1. the aqueous cleavage of the Si-Br bond of Si(SiH3)3-Br (a cluster model of silicon after a halogen's etch) by F⁻, 4 further explicit waters, etchant at 1 mol/L, associative path: LC-ωPBE-D3(BJ)/SMD//B3LYP-D4 (remark: this method missed its lab check; no saddle was found, so a constrained structure stands in for it) Gibbs free energy change at 25 °C from the separated reactants to transition state 1 (Si-F bond-forming step) 26.3 kJ mol⁻¹, relative free energy of TS2 at 25 °C (Si-Br cleavage, separated reactants taken as zero) -27.5 kJ mol⁻¹
2. cleavage of the Si–H bond in Si(SiH3)2(OH)-H (Si cluster model) by aqueous OH⁻, 3 extra explicit H2O, [etchant] = 1 M, associative pathway: PBE0-D3(BJ)/SMD//B3LYP-D4 (remark: this method missed its lab check; no saddle was found, so a constrained structure stands in for it) Gibbs free energy change at 25 °C from the separated reactants to transition state 1 (Si-O bond-forming step) 35.7 kJ mol⁻¹, relative free energy of TS2 at 25 °C (Si-H cleavage, separated reactants taken as zero) 39.5 kJ mol⁻¹
3. the aqueous cleavage of the Ge-Ge bond of Ge(OGeH3)(GeH3)2-GeH3 (a cluster model of germanium under its native oxide) by F⁻, 3 further explicit waters, etchant at 1 mol/L, direct path with no adduct: PBE0-D3(BJ)/SMD//B3LYP-D4 (remark: this method missed its lab check; no saddle was found, so a constrained structure stands in for it) free energy of activation for step 1 (Ge-Ge bond rupture with Ge-F bond formation) relative to the separate reactants at 25 °C 126.4 kJ mol⁻¹
4. the aqueous cleavage of the Si-N bond of SiF3-NHSiH3 (a cluster model of silicon nitride) by water, 4 further explicit waters, in pure water, associative path: DLPNO-CCSD(T)/CBS//B3LYP-D4 plus ωB97M-V/SMD solvation (remark: this method missed its lab check; no saddle was found, so a constrained structure stands in for it) Gibbs free energy change at 25 °C from the separated reactants to transition state 1 (Si-O bond-forming step) 30.5 kJ mol⁻¹, Gibbs free energy of the fourth transition state (Si-N bond cleavage) relative to the separated reactants at 25 °C 4.3 kJ mol⁻¹
5. the aqueous oxidation of the Ga-P bond of Ga(OH)2(H2O)-PH2 (a cluster model of GaP) by HO2⁻, 3 further explicit waters, etchant at 1 mol/L, multistep oxidation: r²SCAN-D4/SMD//B3LYP-D4 (remark: this method missed its lab check; includes the metal's uptake of water; the metal may hold too few waters) ΔG(TS1) relative to reactants at infinite separation, P-O forms, O-O breaks, 2 H transfers, 25 °C 5.0 kJ mol⁻¹, Gibbs energy of the intermediate relative to the separated reactants (with the bond whole and no new group other than water on the metal after the oxidant has split, 25 °C) -381.6 kJ/mol, Gibbs energy change from the separated reactants to transition state 2 (Ga–P bond scission accompanied by 2 hydrogen transfers) at 25 °C -341.1 kJ mol⁻¹
6. aqueous-phase rupture of the Si–O linkage by H2O in tin silicate modeled as the cluster Si(OH)3-OSn(OH)3, microsolvated by 3 additional waters, in pure water, associative channel: PBE0-D3(BJ)/SMD//B3LYP-D4 (remark: this method missed its lab check; in ωB97M-V/SMD it lies below a neighboring minimum, so is no barrier from that side; includes the metal's uptake of water; the metal may hold too few waters; forms with a further bridge, which can be much lower, were left out) Gibbs free energy change at 25 °C from the separated reactants to transition state 1 (Si-O bond-forming step) 32.0 kJ mol⁻¹
7. hydrolytic cleavage of the Si-C bond in aqueous SiF3-CH3 (a cluster representing a low-k OSG dielectric), microsolvated with 1 extra H2O, in neat H2O, associative (via adduct): DLPNO-CCSD(T)/CBS//B3LYP-D4 plus ωB97M-V/SMD solvation (remark: this method missed its lab check; a structure keeps a stray imaginary mode) Gibbs free energy change at 25 °C from the separated reactants to transition state 1 (Si-O bond-forming step) 39.1 kJ mol⁻¹
8. aqueous reaction SiF2NH(SiH2NH) (ring cluster model of silicon nitride) + HF2⁻ with Si–N cleavage at SiF2-NH, 3 extra explicit H2O, [etchant] = 1 M, associative pathway: LC-ωPBE-D3(BJ)/SMD//B3LYP-D4 (remark: this method missed its lab check; in ωB97M-V/SMD it lies below a neighboring minimum, so is no barrier from that side) Gibbs free energy change at 25 °C from the separated reactants to transition state 1 (Si-F bond-forming step) 32.5 kJ mol⁻¹
9. OH⁻-induced Ge-H bond rupture in the Ge(GeH3)3-H germanium cluster, with N(CH3)4⁺, in water, reactants plus 3 explicit H2O, preformed etchant complex conc. 1 M, direct non-adduct route: ωB97M-V/SMD//B3LYP-D4 (remark: this method missed its lab check; no saddle was found, so a constrained structure stands in for it; in ωB97M-V/SMD it lies below a neighboring minimum, so is no barrier from that side) free energy of activation for step 1 (Ge-H bond rupture with Ge-O bond formation) relative to the separate reactants at 25 °C 109.0 kJ mol⁻¹
10. edge-site SiHF-Si bond of a Si10 cluster model of H-terminated Si(100), oxidized in water by a CH3CO3H + HF mixture, 3 extra waters included explicitly, relative to the preassociated etchant at 1 M, multistep oxidation path: r²SCAN-D4/SMD//B3LYP-D4 (remark: this method missed its lab check; in ωB97M-V/SMD it lies below a neighboring minimum, so is no barrier from that side) Gibbs free energy of the first transition state (Si-O bond formation and H transfer) relative to the separated reactants at 25 °C 41.4 kJ mol⁻¹
11. aqueous cleavage of the Si-Si bond of SiF2-Si on an edge of a ten-atom cage cut from silicon and capped with H, as on a (100) face (a cluster model of silicon) by acid hydrolysis with H3O⁺, 3 extra explicit H2O, [etchant] = 1 M, associative pathway: ωB97M-V/SMD//B3LYP-D4 (remark: this method missed its lab check; no saddle was found, so a constrained structure stands in for it; probably too high, as the hydronium must stay beside the bond) Gibbs free energy change at 25 °C from the separated reactants to transition state 1 (Si-O bond-forming step) 69.6 kJ mol⁻¹, Gibbs energy of the third transition state relative to the separated reactants, Si-Si breaks, 25 °C 131.5 kJ mol⁻¹
12. aqueous-phase rupture of the Si-H bond of the Si model Si(SiH3)(OH)2-H by OH⁻ accompanied by N(CH3)4⁺, associative reaction path, 1 M etchant as a preformed complex, 3 added explicit waters: PBE0-D3(BJ)/SMD//B3LYP-D4 (remark: this method missed its lab check; no saddle was found, so a constrained structure stands in for it) Gibbs free energy change at 25 °C from the separated reactants to transition state 1 (Si-O bond-forming step) 25.7 kJ mol⁻¹
13. aqueous Si-Si bond oxidation reaction Si(SiH3)2F-SiH3 + H2SO5 (cluster model of silicon), 3 extra waters included explicitly, relative to the preassociated etchant at 1 M, multistep oxidation path: r²SCAN-D4/SMD//B3LYP-D4 (remark: this method missed its lab check; the vibrations don't confirm a saddle) Gibbs free energy of the first transition state (Si-O bond formation and H transfer) relative to the separated reactants at 25 °C 85.0 kJ mol⁻¹
14. aqueous scission of the Si-Si bond in SiHF-Si by F⁻ together with NH4⁺ on the edge of a 10-atom silicon cage terminated with H, a cluster model of Si (100), associative reaction path, 1 M etchant as a preformed complex, 3 added explicit waters: LC-ωPBE-D3(BJ)/SMD//B3LYP-D4 (remark: this method missed its lab check; no saddle was found, so a constrained structure stands in for it) Gibbs free energy change at 25 °C from the separated reactants to transition state 1 (Si-F bond-forming step) 28.7 kJ mol⁻¹
15. the aqueous cleavage of the Ge-O bond of Ge(OH)-OGeOH (a cluster model of GeO) by HF2⁻, 3 further explicit waters, etchant at 1 mol/L, associative path: ωB97M-V/SMD//B3LYP-D4 (remark: this method missed its lab check; no saddle was found, so a constrained structure stands in for it; in ωB97M-V/SMD it lies below a neighboring minimum, so is no barrier from that side) Gibbs free energy of the first transition state (Ge-F bond formation and H transfer) relative to the separated reactants at 25 °C 26.5 kJ mol⁻¹
16. scission of the Si–P linkage in SiF3–PH2 (cluster representing Si:P) by the OH⁻ anion in water, 3 extra explicit H2O, [etchant] = 1 M, associative pathway: PBE0-D3(BJ)/SMD//B3LYP-D4 (remark: this method missed its lab check; no saddle was found, so a constrained structure stands in for it) Gibbs free energy of the first transition state (Si-O bond formation and H transfer) relative to the separated reactants at 25 °C 38.3 kJ mol⁻¹
17. aqueous-phase attack of H2O on the oxide of SiGe (modeled by the Ge(OH)3-OSiH3 cluster) with rupture of the Ge–O bond, microsolvated with 1 extra H2O, in neat H2O, associative (via adduct): PBE0-D3(BJ)/SMD//B3LYP-D4 (remark: this method missed its lab check; in ωB97M-V/SMD it lies below a neighboring minimum, so is no barrier from that side) Gibbs free energy change at 25 °C from the separated reactants to transition state 1 (Ge-O bond-forming step) 32.4 kJ mol⁻¹
18. reaction SiH(SiH3)2-SiH3 + F⁻ (Si-Si cleavage, aqueous, Si cluster model), direct mechanism with no adduct intermediate, 6 additional explicit waters, etchant concentration 1 mol/L: PBE0-D3(BJ)/SMD//B3LYP-D4 (remark: this method missed its lab check; no saddle was found, so a constrained structure stands in for it) free energy of activation for step 1 (Si-Si bond rupture with Si-F bond formation) relative to the separate reactants at 25 °C 121.0 kJ mol⁻¹
19. Cd(OH)(H2O)2-SeH + Br2 reaction in water (Cd–Se bond oxidation, cluster model of CdSe), reactants plus 3 explicit H2O, etchant conc. 1 M, multistep oxidative route: PBE0-D3(BJ)/SMD//B3LYP-D4 (remark: this method missed its lab check; no saddle was found, so a constrained structure stands in for it; includes the metal's uptake of water; the metal may hold too few waters) Gibbs free energy change at 25 °C from the separated reactants to transition state 1 (Se-Br bond-forming step) 6.4 kJ mol⁻¹, G(TS3, Se-Br forming) − G(separated reactants) at 25 °C -75.3 kJ mol⁻¹
20. HF2⁻-mediated Si–O bond scission in the SiO2 model cluster SiF3-OSi(OH)3 in water, 4 extra explicit H2O, [etchant] = 1 M, associative pathway: ωB97M-V/C-PCM//B3LYP-D4 (remark: this method missed its lab check; in ωB97M-V/SMD it lies below a neighboring minimum, so is no barrier from that side) Gibbs free energy of the first transition state (Si-F bond formation and H transfer) relative to the separated reactants at 25 °C 6.5 kJ mol⁻¹, relative Gibbs energy of the third transition state (hydrogen transfer, 25 °C, separated reactants = 0) -38.6 kJ mol⁻¹
21. HF-mediated oxidation of the Si-Si linkage of cluster SiH2F-SiH3 (silicon model) by peracetic acid in H2O, 3 extra waters included explicitly, relative to the preassociated etchant at 1 M, multistep oxidation path: LC-ωPBE-D3(BJ)/SMD//B3LYP-D4 (remark: this method missed its lab check; in ωB97M-V/SMD it lies below a neighboring minimum, so is no barrier from that side) Gibbs free energy of the first transition state (Si-O bond formation and H transfer) relative to the separated reactants at 25 °C 27.1 kJ mol⁻¹
22. Sn-O bond breaking by F⁻(aq) in SnO2 modeled as a Sn(OH)F2-OSn(OH)3 cluster, 3 additional explicit H₂O, etchant at 1 mol L⁻¹, path starting with binding of the new group at the metal center: PBE0-D3(BJ)/SMD//B3LYP-D4 (remark: this method missed its lab check; the vibrations don't confirm a saddle; includes the metal's uptake of water; the metal may hold too few waters; forms with a further bridge, which can be much lower, were left out) Gibbs free energy of the first transition state (Sn-F bond formation and H transfer) relative to the separated reactants at 25 °C -83.9 kJ mol⁻¹
23. anionic HF2⁻ cleavage of the Sn-O bond of the Sn(CH3)(OH)2-OSn(OH)2CH3 cluster (tin-oxo resist model) in water, 3 additional explicit H₂O, etchant at 1 mol L⁻¹, path starting with binding of the new group at the metal center: LC-ωPBE-D3(BJ)/SMD//B3LYP-D4 (remark: this method missed its lab check; in ωB97M-V/SMD it lies below a neighboring minimum, so is no barrier from that side; includes the metal's uptake of water; the metal may hold too few waters; forms with a further bridge, which can be much lower, were left out) Gibbs free energy of the first transition state (Sn-F bond formation and H transfer) relative to the separated reactants at 25 °C 5.7 kJ mol⁻¹
24. H2PO4⁻-mediated W–O bond scission in the WO3 model cluster WO2(OH)-OWO2OH in water, 3 additional explicit H₂O, etchant at 1 mol L⁻¹, path starting with binding of the new group at the metal center: PBE0-D3(BJ)/SMD//B3LYP-D4 (remark: this method missed its lab check; includes the metal's uptake of water; the metal may hold too few waters; forms with a further bridge, which can be much lower, were left out) Gibbs free energy change at 25 °C from the separated reactants to transition state 1 (W-O bond-forming step) -43.8 kJ mol⁻¹, ΔG for forming the first intermediate, with the bond unbroken and a new non-water ligand on the metal, from the separate reactants at 25 °C -71.8 kJ mol⁻¹, G(TS2) − ΣG(isolated reactants) for the W–O bond-forming step at 25 °C -42.7 kJ mol⁻¹, G_rel of intermediate 2 after coordination of a new non-water ligand to the metal and before bond cleavage (25 °C, reference: separated reactants) -57.7 kJ mol⁻¹, Gibbs free energy of TS3 (W-O bond cleavage) relative to the separated reactants at 25 °C -19.5 kJ mol⁻¹
25. GeH2(OH)-SiH3 + H2SO5 reaction in water (Ge–Si bond oxidation, cluster model of SiGe), 3 extra waters included explicitly, relative to the preassociated etchant at 1 M, multistep oxidation path: ωB97M-V/SMD//B3LYP-D4 (remark: this method missed its lab check; in ωB97M-V/SMD it lies below a neighboring minimum, so is no barrier from that side) Gibbs free energy of the first transition state (Si-O bond formation and 2 H transfers) relative to the separated reactants at 25 °C 69.8 kJ mol⁻¹
26. the aqueous cleavage of the Si-C bond of SiF3-CH2Cl (a cluster model of a low-k film, as made or after a plasma) by HF2⁻, 3 further explicit waters, etchant at 1 mol/L, associative path: DLPNO-CCSD(T)/CBS//B3LYP-D4 plus ωB97M-V/SMD solvation (remark: this method missed its lab check; no saddle was found, so a constrained structure stands in for it) Gibbs free energy change at 25 °C from the separated reactants to transition state 1 (Si-F bond-forming step) 30.3 kJ mol⁻¹
27. aqueous cleavage of the Si-Si bond of SiH-Si at a corner of a ten-atom cage cut from silicon and capped with H, as on a (111) face (a cluster model of silicon) by F⁻ with NH4⁺, reactants plus 3 explicit H2O, preformed etchant complex conc. 1 M, direct non-adduct route: ωB97M-V/SMD//B3LYP-D4 (remark: this method missed its lab check; no saddle was found, so a constrained structure stands in for it) free energy of activation for step 1 (Si-Si bond rupture with Si-F bond formation) relative to the separate reactants at 25 °C 110.2 kJ mol⁻¹
28. the aqueous cleavage of the Si-Si bond of Si(OH)F-Si on an edge of a ten-atom cage cut from silicon and capped with H, as on a (100) face (a cluster model of silicon) by water (helped by H3PO4), 3 further explicit waters, etchant at 1 mol/L, associative path: LC-ωPBE-D3(BJ)/SMD//B3LYP-D4 (remark: this method missed its lab check; in ωB97M-V/SMD it lies below a neighboring minimum, so is no barrier from that side) Gibbs free energy of the first transition state (Si-O bond formation and H transfer) relative to the separated reactants at 25 °C 70.2 kJ mol⁻¹
29. the aqueous cleavage of the In-N bond of In(OH)2(H2O)-NHIn(OH)2(H2O) (a cluster model of InN) by H3PO4, 3 further explicit waters, etchant at 1 mol/L, a path on which the metal first binds the new group: ωB97M-V/SMD//B3LYP-D4 (remark: this method missed its lab check; includes the metal's uptake of water; the metal may hold too few waters; forms with a further bridge, which can be much lower, were left out) Gibbs free energy change at 25 °C from the separated reactants to transition state 1 (In-O bond-forming step) -72.8 kJ mol⁻¹, G_rel of the intermediate after coordination of a new non-water ligand to the metal and before bond cleavage (25 °C, reference: separated reactants) -113.0 kJ mol⁻¹, free-energy change from the separated reactants to the second transition state (In–N bond scission accompanied by hydrogen transfer) at 25 °C -36.4 kJ mol⁻¹, Gibbs energy ΔG of the post-reactive complex relative to the reactants at infinite separation (25 °C) -124.5 kJ mol⁻¹
30. cleavage of the W–O bond by H2O2 (O–O bond retained) in water for the WO2(OH)-OWO2OH cluster model of WO3, 3 additional explicit H₂O, etchant at 1 mol L⁻¹, path starting with binding of the new group at the metal center: LC-ωPBE-D3(BJ)/SMD//B3LYP-D4 (remark: this method missed its lab check; includes the metal's uptake of water; the metal may hold too few waters; forms with a further bridge, which can be much lower, were left out) Gibbs free energy change at 25 °C from the separated reactants to transition state 1 (W-O bond-forming step) -21.1 kJ mol⁻¹, ΔG for forming the first intermediate, with the bond unbroken and a new non-water ligand on the metal, from the separate reactants at 25 °C -36.8 kJ mol⁻¹, relative free energy of the second transition structure (H transfer) at 25 °C, with the sum of the isolated reactants set to zero -10.4 kJ mol⁻¹, G_rel of intermediate 2 after coordination of a new non-water ligand to the metal and before bond cleavage (25 °C, reference: separated reactants) -32.4 kJ mol⁻¹, free energy of the third transition state (W-O bond breaking with hydrogen transfer) with respect to the isolated reactants at 25 °C -12.7 kJ mol⁻¹
31. the aqueous cleavage of the Si-Si bond of SiH2(OH)-SiH3 (a cluster model of silicon) by HF2⁻ with NH4⁺, 3 further explicit waters, etchant at 1 mol/L, its parts already together, associative path: LC-ωPBE-D3(BJ)/SMD//B3LYP-D4 (remark: this method missed its lab check; no saddle was found, so a constrained structure stands in for it) Gibbs free energy of the first transition state (Si-F bond formation and 2 H transfers) relative to the separated reactants at 25 °C 70.0 kJ mol⁻¹
32. InCl2(H2O)-PH2 + Br2 reaction in water (In–P bond oxidation, cluster model of InP), reactants plus 3 explicit H2O, etchant conc. 1 M, multistep oxidative route: ωB97M-V/C-PCM//B3LYP-D4 (remark: this method missed its lab check; no saddle was found, so a constrained structure stands in for it; includes the metal's uptake of water; the metal may hold too few waters) relative Gibbs free energy of TS1 vs. separated reactants (P–Br formation with Br–Br cleavage, 25 °C) 5.8 kJ mol⁻¹